Calculations on GeO$_{4}$Sn (Cmmm) with r2SCAN+rVV10 yield a ρ$_{calc}$ of 6.67 g/cm3, a ΔE vs. competing phases of 50 meV per atom and an atomisation energy per atom of 5.03 eV atom⁻¹.
Calculations on IScTe (Pmmn) with r2SCAN+D4 yield a total magnetic moment per atom of 0.00 Bohr magnetons per atom.